{"compound": "ZnS2O7 (zinc pyrosulfate)", "space_group": "P-1, #2", "system": "hole carriers", "method": "r2SCAN + SOC", "remark": "The holes are so heavy that they may hop rather than move in bands, which the calculation assumes", "thermoelectric power (TEP) at 600 K with doping of 1e+18 per cubic centimetre [μV K⁻¹]": 778, "thermoelectric power (TEP) at 600 K with doping of 1e+19 per cubic centimetre [μV K⁻¹]": 580, "thermoelectric power (TEP) at 600 K with doping of 1e+20 per cubic centimetre [μV K⁻¹]": 381, "thermoelectric power (TEP) at 600 K with doping of 1e+21 per cubic centimetre [μV K⁻¹]": 179}
{"compound": "AsO5P", "space_group": "P212121, #19", "system": "hole carriers", "method": "r2SCAN + SOC", "remark": "The holes are so heavy that they may hop rather than move in bands, which the calculation assumes", "thermoelectric power (TEP) at 600 K with doping of 1e+18 per cubic centimetre [μV K⁻¹]": 809, "thermoelectric power (TEP) at 600 K with doping of 1e+19 per cubic centimetre [μV K⁻¹]": 611, "thermoelectric power (TEP) at 600 K with doping of 1e+20 per cubic centimetre [μV K⁻¹]": 412, "thermoelectric power (TEP) at 600 K with doping of 1e+21 per cubic centimetre [μV K⁻¹]": 210}
{"compound": "CsCl-type GaRh", "system": "conduction electrons", "method": "HSE06 + SOC", "thermoelectric power (TEP) at 600 K with doping of 1e+18 per cubic centimetre [μV K⁻¹]": -6, "thermoelectric power (TEP) at 600 K with doping of 1e+19 per cubic centimetre [μV K⁻¹]": -6, "thermoelectric power (TEP) at 600 K with doping of 1e+20 per cubic centimetre [μV K⁻¹]": -6, "thermoelectric power (TEP) at 600 K with doping of 1e+21 per cubic centimetre [μV K⁻¹]": -6}
{"compound": "AgBHg2S4", "space_group": "Pmn21, #31", "system": "hole carriers", "method": "r2SCAN + SOC", "remark": "The undoped crystal's own electrons and holes change the coefficient by 10 μV/K or more up to 10¹⁸ per cm³ at 900 K, and the second set's often at heavier doping and lower temperature too. Those values hang on the gap, and on giving electrons and holes the same relaxation time. r2SCAN usually makes a gap too narrow. HSE06 gives these bands a gap of 1.63 eV", "thermoelectric power (TEP) at 600 K with doping of 1e+18 per cubic centimetre [μV K⁻¹]": 681, "thermoelectric power (TEP) at 600 K with doping of 1e+19 per cubic centimetre [μV K⁻¹]": 484, "thermoelectric power (TEP) at 600 K with doping of 1e+20 per cubic centimetre [μV K⁻¹]": 291, "thermoelectric power (TEP) at 600 K with doping of 1e+21 per cubic centimetre [μV K⁻¹]": 126}
{"compound": "TmAgTe2", "space_group": "P-421m", "system": "electrons", "method": "HSE06 hybrid DFT", "thermoelectric power (TEP) at 600 K with doping of 1e+18 per cubic centimetre [μV K⁻¹]": -604, "thermoelectric power (TEP) at 600 K with doping of 1e+19 per cubic centimetre [μV K⁻¹]": -407, "thermoelectric power (TEP) at 600 K with doping of 1e+20 per cubic centimetre [μV K⁻¹]": -216, "thermoelectric power (TEP) at 600 K with doping of 1e+21 per cubic centimetre [μV K⁻¹]": -90}
{"compound": "Ca2O10Si2SnTi", "space_group": "P-1, #2", "system": "conduction electrons", "method": "r2SCAN + SOC", "remark": "The electrons are so heavy that they may hop rather than move in bands, which the calculation assumes", "thermoelectric power (TEP) at 600 K with doping of 1e+18 per cubic centimetre [μV K⁻¹]": -778, "thermoelectric power (TEP) at 600 K with doping of 1e+19 per cubic centimetre [μV K⁻¹]": -579, "thermoelectric power (TEP) at 600 K with doping of 1e+20 per cubic centimetre [μV K⁻¹]": -380, "thermoelectric power (TEP) at 600 K with doping of 1e+21 per cubic centimetre [μV K⁻¹]": -174}
{"compound": "Cu2BeSnSe4", "space_group": "I-4", "system": "holes", "method": "r2SCAN + SOC", "remark": "The undoped crystal's own electrons and holes change the coefficient by 10 μV/K or more up to 10¹⁸ per cm³ at 600 K and up to 10¹⁹ at 900 K, and the second set's often at heavier doping and lower temperature too. Those values, of which some even have their sign reversed, hang on the gap, and on giving electrons and holes the same relaxation time. r2SCAN usually makes a gap too narrow. HSE06 gives these bands a gap of 1.12 eV", "thermoelectric power (TEP) at 600 K with doping of 1e+18 per cubic centimetre [μV K⁻¹]": 211, "thermoelectric power (TEP) at 600 K with doping of 1e+19 per cubic centimetre [μV K⁻¹]": 472, "thermoelectric power (TEP) at 600 K with doping of 1e+20 per cubic centimetre [μV K⁻¹]": 290, "thermoelectric power (TEP) at 600 K with doping of 1e+21 per cubic centimetre [μV K⁻¹]": 130}
{"compound": "BaCdP2O7", "space_group": "P-1", "system": "holes", "method": "r2SCAN + SOC", "remark": "The holes are so heavy that they may hop rather than move in bands, which the calculation assumes", "thermoelectric power (TEP) at 600 K with doping of 1e+18 per cubic centimetre [μV K⁻¹]": 800, "thermoelectric power (TEP) at 600 K with doping of 1e+19 per cubic centimetre [μV K⁻¹]": 602, "thermoelectric power (TEP) at 600 K with doping of 1e+20 per cubic centimetre [μV K⁻¹]": 403, "thermoelectric power (TEP) at 600 K with doping of 1e+21 per cubic centimetre [μV K⁻¹]": 206}
{"compound": "layered perovskite lanthanum dititanate", "space_group": "P21, #4", "system": "conduction electrons", "method": "HSE06 + SOC", "thermoelectric power (TEP) at 600 K with doping of 1e+18 per cubic centimetre [μV K⁻¹]": -660, "thermoelectric power (TEP) at 600 K with doping of 1e+19 per cubic centimetre [μV K⁻¹]": -462, "thermoelectric power (TEP) at 600 K with doping of 1e+20 per cubic centimetre [μV K⁻¹]": -267, "thermoelectric power (TEP) at 600 K with doping of 1e+21 per cubic centimetre [μV K⁻¹]": -106}
{"compound": "BiAlAsO6", "space_group": "P-31c", "system": "electrons", "method": "r2SCAN + SOC", "remark": "The undoped crystal's own electrons and holes change the coefficient by 10 μV/K or more up to 10²¹ per cm³ at 300 K, up to 10²¹ at 600 K and up to 10²¹ at 900 K, and the second set's often at heavier doping and lower temperature too. Those values, of which some even have their sign reversed, hang on the overlap, and on giving electrons and holes the same relaxation time. r2SCAN can close a real gap. HSE06 gives these bands no gap", "thermoelectric power (TEP) at 600 K with doping of 1e+18 per cubic centimetre [μV K⁻¹]": 6, "thermoelectric power (TEP) at 600 K with doping of 1e+19 per cubic centimetre [μV K⁻¹]": 6, "thermoelectric power (TEP) at 600 K with doping of 1e+20 per cubic centimetre [μV K⁻¹]": 5, "thermoelectric power (TEP) at 600 K with doping of 1e+21 per cubic centimetre [μV K⁻¹]": -7}
{"compound": "ordered CaSe0.2S0.8", "space_group": "C2/m, #12", "system": "conduction electrons", "method": "r2SCAN + SOC", "thermoelectric power (TEP) at 600 K with doping of 1e+18 per cubic centimetre [μV K⁻¹]": -592, "thermoelectric power (TEP) at 600 K with doping of 1e+19 per cubic centimetre [μV K⁻¹]": -394, "thermoelectric power (TEP) at 600 K with doping of 1e+20 per cubic centimetre [μV K⁻¹]": -205, "thermoelectric power (TEP) at 600 K with doping of 1e+21 per cubic centimetre [μV K⁻¹]": -65}
{"compound": "NaNdS2", "space_group": "R-3m, #166", "system": "conduction electrons", "method": "r2SCAN + SOC", "thermoelectric power (TEP) at 600 K with doping of 1e+18 per cubic centimetre [μV K⁻¹]": -622, "thermoelectric power (TEP) at 600 K with doping of 1e+19 per cubic centimetre [μV K⁻¹]": -425, "thermoelectric power (TEP) at 600 K with doping of 1e+20 per cubic centimetre [μV K⁻¹]": -233, "thermoelectric power (TEP) at 600 K with doping of 1e+21 per cubic centimetre [μV K⁻¹]": -82}
{"compound": "hexagonal perovskite Ba3MgO9Sb2", "system": "hole carriers", "method": "HSE06 + SOC", "thermoelectric power (TEP) at 600 K with doping of 1e+18 per cubic centimetre [μV K⁻¹]": 772, "thermoelectric power (TEP) at 600 K with doping of 1e+19 per cubic centimetre [μV K⁻¹]": 574, "thermoelectric power (TEP) at 600 K with doping of 1e+20 per cubic centimetre [μV K⁻¹]": 379, "thermoelectric power (TEP) at 600 K with doping of 1e+21 per cubic centimetre [μV K⁻¹]": 201}
{"compound": "WO2F2 (tungsten dioxydifluoride)", "space_group": "Cmcm, #63", "system": "hole carriers", "method": "HSE06 + SOC", "thermoelectric power (TEP) at 600 K with doping of 1e+18 per cubic centimetre [μV K⁻¹]": 716, "thermoelectric power (TEP) at 600 K with doping of 1e+19 per cubic centimetre [μV K⁻¹]": 517, "thermoelectric power (TEP) at 600 K with doping of 1e+20 per cubic centimetre [μV K⁻¹]": 319, "thermoelectric power (TEP) at 600 K with doping of 1e+21 per cubic centimetre [μV K⁻¹]": 125}
{"compound": "Au2CaF8", "space_group": "I422, #97", "system": "conduction electrons", "method": "r2SCAN + SOC", "thermoelectric power (TEP) at 600 K with doping of 1e+18 per cubic centimetre [μV K⁻¹]": -781, "thermoelectric power (TEP) at 600 K with doping of 1e+19 per cubic centimetre [μV K⁻¹]": -583, "thermoelectric power (TEP) at 600 K with doping of 1e+20 per cubic centimetre [μV K⁻¹]": -385, "thermoelectric power (TEP) at 600 K with doping of 1e+21 per cubic centimetre [μV K⁻¹]": -193}
{"compound": "Ba2PSbZn", "space_group": "P21/m, #11", "system": "conduction electrons", "method": "HSE06 + SOC", "thermoelectric power (TEP) at 600 K with doping of 1e+18 per cubic centimetre [μV K⁻¹]": -656, "thermoelectric power (TEP) at 600 K with doping of 1e+19 per cubic centimetre [μV K⁻¹]": -459, "thermoelectric power (TEP) at 600 K with doping of 1e+20 per cubic centimetre [μV K⁻¹]": -264, "thermoelectric power (TEP) at 600 K with doping of 1e+21 per cubic centimetre [μV K⁻¹]": -91}
{"compound": "C6H4CdN4S2", "space_group": "P21/m, #11", "system": "hole carriers", "method": "r2SCAN + SOC", "thermoelectric power (TEP) at 600 K with doping of 1e+18 per cubic centimetre [μV K⁻¹]": 738, "thermoelectric power (TEP) at 600 K with doping of 1e+19 per cubic centimetre [μV K⁻¹]": 540, "thermoelectric power (TEP) at 600 K with doping of 1e+20 per cubic centimetre [μV K⁻¹]": 343, "thermoelectric power (TEP) at 600 K with doping of 1e+21 per cubic centimetre [μV K⁻¹]": 149}
{"compound": "N3NbSr2", "space_group": "C2/c, #15", "system": "conduction electrons", "method": "r2SCAN + SOC", "thermoelectric power (TEP) at 600 K with doping of 1e+18 per cubic centimetre [μV K⁻¹]": -763, "thermoelectric power (TEP) at 600 K with doping of 1e+19 per cubic centimetre [μV K⁻¹]": -564, "thermoelectric power (TEP) at 600 K with doping of 1e+20 per cubic centimetre [μV K⁻¹]": -366, "thermoelectric power (TEP) at 600 K with doping of 1e+21 per cubic centimetre [μV K⁻¹]": -170}
{"compound": "clinopyroxene CaGe2MgO6", "system": "conduction electrons", "method": "r2SCAN + SOC", "thermoelectric power (TEP) at 600 K with doping of 1e+18 per cubic centimetre [μV K⁻¹]": -468, "thermoelectric power (TEP) at 600 K with doping of 1e+19 per cubic centimetre [μV K⁻¹]": -273, "thermoelectric power (TEP) at 600 K with doping of 1e+20 per cubic centimetre [μV K⁻¹]": -107}
{"compound": "LiNbF6 (lithium hexafluoroniobate)", "space_group": "R-3, #148", "system": "hole carriers", "method": "r2SCAN + SOC", "remark": "The holes are so heavy that they may hop rather than move in bands, which the calculation assumes", "thermoelectric power (TEP) at 600 K with doping of 1e+18 per cubic centimetre [μV K⁻¹]": 922, "thermoelectric power (TEP) at 600 K with doping of 1e+19 per cubic centimetre [μV K⁻¹]": 724, "thermoelectric power (TEP) at 600 K with doping of 1e+20 per cubic centimetre [μV K⁻¹]": 525, "thermoelectric power (TEP) at 600 K with doping of 1e+21 per cubic centimetre [μV K⁻¹]": 326}
{"compound": "SiO2 (silicon(IV) oxide)", "space_group": "Fd-3m, #227", "system": "hole carriers", "method": "r2SCAN + SOC", "thermoelectric power (TEP) at 600 K with doping of 1e+18 per cubic centimetre [μV K⁻¹]": 816, "thermoelectric power (TEP) at 600 K with doping of 1e+19 per cubic centimetre [μV K⁻¹]": 618, "thermoelectric power (TEP) at 600 K with doping of 1e+20 per cubic centimetre [μV K⁻¹]": 419, "thermoelectric power (TEP) at 600 K with doping of 1e+21 per cubic centimetre [μV K⁻¹]": 221}
{"compound": "xenotime yttrium(III) phosphate", "space_group": "I41/amd, #141", "system": "conduction electrons", "method": "HSE06 + SOC", "thermoelectric power (TEP) at 600 K with doping of 1e+18 per cubic centimetre [μV K⁻¹]": -766, "thermoelectric power (TEP) at 600 K with doping of 1e+19 per cubic centimetre [μV K⁻¹]": -568, "thermoelectric power (TEP) at 600 K with doping of 1e+20 per cubic centimetre [μV K⁻¹]": -370, "thermoelectric power (TEP) at 600 K with doping of 1e+21 per cubic centimetre [μV K⁻¹]": -183}
{"compound": "La6MgS14Sn2", "space_group": "P3, #143", "system": "hole carriers", "method": "HSE06 + SOC", "thermoelectric power (TEP) at 600 K with doping of 1e+18 per cubic centimetre [μV K⁻¹]": 587, "thermoelectric power (TEP) at 600 K with doping of 1e+19 per cubic centimetre [μV K⁻¹]": 390, "thermoelectric power (TEP) at 600 K with doping of 1e+20 per cubic centimetre [μV K⁻¹]": 209, "thermoelectric power (TEP) at 600 K with doping of 1e+21 per cubic centimetre [μV K⁻¹]": 83}
{"compound": "LiNO3·3H2O", "space_group": "Cmcm, #63", "system": "hole carriers", "method": "HSE06 + SOC", "remark": "The holes are so heavy that they may hop rather than move in bands, which the calculation assumes", "thermoelectric power (TEP) at 600 K with doping of 1e+18 per cubic centimetre [μV K⁻¹]": 813, "thermoelectric power (TEP) at 600 K with doping of 1e+19 per cubic centimetre [μV K⁻¹]": 615, "thermoelectric power (TEP) at 600 K with doping of 1e+20 per cubic centimetre [μV K⁻¹]": 416, "thermoelectric power (TEP) at 600 K with doping of 1e+21 per cubic centimetre [μV K⁻¹]": 215}